Al2TaNbO8 (space group Cm), +3% uniaxial strain along [100] by PET-MAD-S 1.6 (machine-learned potential) → total energy per atom referenced to zero strain 5.676 meV/atom, uniaxial normal stress (compression negative) 4.897 GPa
GeZrO4 (space group P21/m), +2% uniaxial strain along [010], other dimensions held by DFT-PBE → total energy per atom referenced to zero strain 2.829 meV/atom, uniaxial normal stress (compression negative) 4.000 GPa
CoAuAs2S2 (space group P2_1), -1.5% biaxial strain in the (010) plane by PET-OMat-S (machine-learned potential) → total energy per atom referenced to zero strain 4.754 meV/atom, direction-averaged in-plane stress σip (positive for tension) -2.997 GPa
Hg2SSe (space group P3m1), -2.25% biaxial strain in the (0001) plane by DFT-PBE → total energy per atom referenced to zero strain 7.822 meV/atom, direction-averaged in-plane stress σip (positive for tension) -1.805 GPa
hcp copper, -1.2% biaxial strain in the (11-20) plane by ADP (force field) → total energy per atom referenced to zero strain 2.049 meV/atom, direction-averaged in-plane stress σip (positive for tension) -2.303 GPa
In5P3As2 (space group Cm), -1.5% uniaxial strain along [001], other dimensions held by DFT-PBE → total energy per atom referenced to zero strain 2.032 meV/atom, uniaxial normal stress (compression negative) -1.599 GPa
Hf3ZrO8 (space group P-4m2), -2.4% biaxial strain in the (001) plane by PET-OMAD-S (machine-learned potential) → total energy per atom referenced to zero strain 23.33 meV/atom, direction-averaged in-plane stress σip (positive for tension) -14.87 GPa
Ga3As2Sb (space group Cm), +1.6% uniaxial strain along [001] by PET-OMat-S (machine-learned potential) → total energy per atom referenced to zero strain 1.698 meV/atom, uniaxial normal stress (compression negative) 1.342 GPa
wurtzite gallium monophosphide, +0.75% biaxial strain in the (0001) plane by DFT-PBE → total energy per atom referenced to zero strain 1.193 meV/atom, direction-averaged in-plane stress σip (positive for tension) 1.354 GPa
iron diboride (space group P6/mmm), -2.4% uniaxial strain along [0001] by CHGNet 0.3.0 (machine-learned potential) → total energy per atom referenced to zero strain 2.330 meV/atom, uniaxial normal stress (compression negative) -3.445 GPa
NaH2As3O9 (space group P-1), -0.5% biaxial strain in the (001) plane by DFT-PBEsol → total energy per atom referenced to zero strain 0.296 meV/atom, direction-averaged in-plane stress σip (positive for tension) -0.518 GPa
MoSSe, sheet, -1% biaxial strain in its plane by rSCAN → total energy per atom referenced to zero strain 3.194 meV/atom, average in-plane stress σ2D (+ tensile, − compressive) -1.651 N/m
strontium magnesium niobate (space group P-3m1), +1% uniaxial strain along [11-20] by RPBE (remark: doubtful: it includes the strain energy of another functional's geometry) → total energy per atom referenced to zero strain -1.731 meV/atom
InGaP2 (space group Pmn2_1), -2.25% biaxial strain in the (001) plane by DFT-PBE → total energy per atom referenced to zero strain 8.209 meV/atom, direction-averaged in-plane stress σip (positive for tension) -2.550 GPa
GeSi3O8 (space group C2), +4.5% biaxial strain in the (001) plane by PET-MAD-S 1.6 (machine-learned potential) → total energy per atom referenced to zero strain 9.832 meV/atom, direction-averaged in-plane stress σip (positive for tension) 2.267 GPa
SiGeO4 (space group I41md), +2% uniaxial strain along [001] by rigid-ion Morse (force field) → total energy per atom referenced to zero strain 4.638 meV/atom, uniaxial normal stress (compression negative) 8.092 GPa
SrTl (space group Pm-3m), +2.4% biaxial strain in the (001) plane by PW91 (remark: doubtful) → total energy per atom referenced to zero strain 5.478 meV/atom
TiO2 (space group Fd-3m), +2.25% biaxial strain in the (001) plane by DFT (LDA) → total energy per atom referenced to zero strain 4.495 meV/atom, direction-averaged in-plane stress σip (positive for tension) 1.424 GPa
wurtzite SiGe (space group P63mc), -0.8% biaxial strain in the (0001) plane by Tersoff (force field) → total energy per atom referenced to zero strain 1.637 meV/atom, direction-averaged in-plane stress σip (positive for tension) -1.603 GPa
BaSrTi2O6 (space group Fm-3m), -0.5% uniaxial strain along [110] by rigid-ion Morse (force field) → total energy per atom referenced to zero strain 0.239 meV/atom, uniaxial normal stress (compression negative) -1.231 GPa
Ti2GeO6 (space group C222), -1.2% uniaxial strain along [100] by CHGNet 0.3.0 (machine-learned potential) → total energy per atom referenced to zero strain 0.308 meV/atom, uniaxial normal stress (compression negative) -0.430 GPa
In3GaSbAs3 (space group Pmm2), +2% biaxial strain in the (001) plane by DFT-PBEsol → total energy per atom referenced to zero strain 4.972 meV/atom, direction-averaged in-plane stress σip (positive for tension) 1.356 GPa
MgZn2O3 (space group P3m1), +1.5% biaxial strain in the (0001) plane, other dimensions held by rigid-ion Morse (force field) → total energy per atom referenced to zero strain 5.197 meV/atom, direction-averaged in-plane stress σip (positive for tension) 4.548 GPa
Sc2GaAlO6 (space group Cm), -1% uniaxial strain along [010] by DFT-PBEsol → total energy per atom referenced to zero strain 0.980 meV/atom, uniaxial normal stress (compression negative) -2.915 GPa